DFT results

Task: estimate the LDA result for Cd6S3SeTe2 (No. 156) (+3% (11-20) biaxial strain, out-of-plane dimension fixed).
Answer: theoretical electronic band gap 0.00 eV